{"formula": "scission of surface-bound CCHNCC into surface-bound CCHNC and a carbon adatom on Ni(111)", "xc": "rev-vdW-DF2", "remark": "this method missed its lab check", "ETS − EIS, with the adsorbed reactant as initial state [eV]": 1.31}
{"formula": "cyclo[CCCH₂CH₂CCCH₂CH]* → cyclo[CCCH₂CH₂CCCHCH]* + H* on Ru(0001)", "xc": "RPBE//rev-vdW-DF2", "ETS − EIS, with the adsorbed reactant as initial state [eV]": 0.79}
{"formula": "the reaction CH3CHCH* → CH3CCH* + H* on N/Ti-terminated TiN(100)", "xc": "rev-vdW-DF2", "remark": "this method missed its lab check", "ETS − EIS, with the adsorbed reactant as initial state [eV]": 1.62}
{"formula": "reaction cyclo[C(CH3)CH2CH2CH2CH2]* → cyclo[C(CH3)CH2CH2CH2CH]* + H* on Si-terminated ZrSi2(021) (axes c < a < b)", "xc": "r2SCAN+rVV10//rev-vdW-DF2", "remark": "the same calculation in rev-vdW-DF2 missed its lab check", "ETS − EIS, with the adsorbed reactant as initial state [eV]": 1.44}
{"formula": "loss of one Cl atom from adsorbed Al(C₂H₅)₃Cl to the Al/Ni-terminated NiAl(110) surface, leaving Al(C₂H₅)₃* and Cl*", "xc": "r2SCAN+rVV10//rev-vdW-DF2", "remark": "the same calculation in rev-vdW-DF2 missed its lab check; only an estimate, as no saddle converged", "ETS − EIS, with the adsorbed reactant as initial state [eV]": 0.43}
{"formula": "the reaction Ti(CH3NCH2)(N(CH3)2)* → Ti(N(CH3)2)* + CH3NCH2* on Al-terminated Al3Ti(110)", "xc": "rev-vdW-DF2", "remark": "this method missed its lab check; the program warned about an electronic state", "ETS − EIS, with the adsorbed reactant as initial state [eV]": 1.63}
{"formula": "dissociation of adsorbed CH₃CH₂CH₂ into adsorbed CH₃CH₂CH and H on Rh(111)", "xc": "optB88-vdW//rev-vdW-DF2", "remark": "the same calculation in rev-vdW-DF2 missed its lab check", "ETS − EIS, with the adsorbed reactant as initial state [eV]": 0.27}
{"formula": "the reaction CH2NH2* → CHNH2* + H* on Al-terminated RuAl(100)", "xc": "r2SCAN+rVV10//rev-vdW-DF2", "remark": "the same calculation in rev-vdW-DF2 missed its lab check", "ETS − EIS, with the adsorbed reactant as initial state [eV]": 1.82}